Simulation summary

Crystal; Symmetry; Case; Method; Remark; Result; measured
Ga3TiN4; #221; -; SCAN; -; density of states within about 0.2 eV of the Fermi level 0.282 states/eV per atom; -
AlCo4Si; #187; -; PBEsol; doubtful; formation energy -0.32 eV/atom; -
AlCu16V6Lu6; #139; -; PBE; -; "lattice constant a 8.652 Å; lattice constant c 12.27 Å"; -
Zr2Hf3S10; #12; -; PBE+D3(BJ); -; "lattice constant a 31.28 Å; lattice constant b 3.614 Å; lattice constant c 5.739 Å; density 5.317 g/cm³; mean distance to the nearest neighbour 2.538 Å; β of the conventional cell 90.02 °"; -
Al3Co; #123; under biaxial strain of +2.4% in the (001) plane; PBEsol; -; volume 14.1 Å³/atom; -
WNb2TaC4; #25; -; MACE-MPA-0 (machine-learned potential); -; formation energy -0.20 eV/atom; -
NiCoFe; #156; uniaxial strain ∥ [0001]: +1%; MACE-MPA-0 (machine-learned potential); -; volume 11.4 Å³/atom; -
FeCo; #65; [001] axis strained by +1%, remaining dimensions unchanged; PBE; -; "density of states within about 0.2 eV of the Fermi level 0.859 states/eV per atom; mean Fermi velocity 3.615 10⁵ m/s; spin polarisation near the Fermi level -61.18 %; largest spin moment on one atom 2.541 μB"; unstrained FeCo (ordered CsCl type, Pm-3m): ordered moment 3.05 μB (for Fe, approximate)
Zn4GeSiO8; I-4; +4.5% uniaxial strain along [100], other dimensions held; rigid-ion Morse (force field); -; "energy relative to the unstrained cell 11.45 meV/atom; uniaxial stress, positive in tension 6.849 GPa"; -
GaLiAsCl; #24; (010) in-plane biaxial strain of +2%, no out-of-plane cell relaxation; PBE; -; lowest optical phonon at the zone centre (negative if imaginary) 37.72 cm⁻¹; -
TaN; #109; under biaxial strain of -0.5% in the (110) plane; optB88-vdW; -; calculated smallest direct gap 0.874 eV; -
SnGeS4; -; sheet, +2% uniaxial strain in its plane, at right angles to a shortest lattice vector; PBE; -; electron affinity 5.67 eV; -
cubic perovskite ZnKF3; -; -; PBE+D3; -; mean electron effective mass 0.79 m_e; -
NbLaSe4; #115; under 4.5 GPa pressure; r2SCAN; -; density of states within about 0.2 eV of the Fermi level 0.244 states/eV per atom; -
Mo2Zr3N5; #166; -; SCAN; -; volume 11.2 Å³/atom; -
Ni2Ti2GeSi; #11; (010) in-plane biaxial strain of +1%, no out-of-plane cell relaxation; LDA; doubtful: the average over energy may be far from the value at the Fermi level itself, and can even change the other way; density of states within about 0.4 eV of the Fermi level 0.516 states/eV per atom; -
AlTaScAs; #59; -; r2SCAN; -; density of states within about 0.2 eV of the Fermi level 0.327 states/eV per atom; -
TaZrPb2O6; #123; under 4 GPa pressure; optB88-vdW; -; volume 13.9 Å³/atom; -
Na3AsS4; P-421c; -1.2% biaxial strain in the (100) plane; PBE; -; "energy relative to the unstrained cell 1.228 meV/atom; mean in-plane stress, positive in tension -0.575 GPa"; -
CrKO2; #12; under biaxial strain of +1% in the (100) plane; PBEsol; -; calculated band gap 1.50 eV; -
GaVCSn; #156; -; PET-OMat-S (machine-learned potential); -; bulk modulus 90 GPa; -
CoFeB; #69; -; SCAN; -; volume 8.7 Å³/atom; -
Ge3SiO8; #12; -; PBEsol; -; calculated band gap 2.25 eV; -
AlGaP2; #115; -; MS2; doubtful; mean electron effective mass 0.37 m_e; -